PET-OMat-S (machine-learned potential) gives sodium silver arsenide (Na3Ag3As2) in No. 166 a frequency of the lowest Γ-point optical mode (negative values denote imaginary frequencies) of 44.12 1/cm.
MACE-MPA-0 (machine-learned potential) gives erbium molybdenum oxide (ErMoO4) in No. 141 a frequency of the lowest Γ-point optical mode (negative values denote imaginary frequencies) of 46.65 1/cm.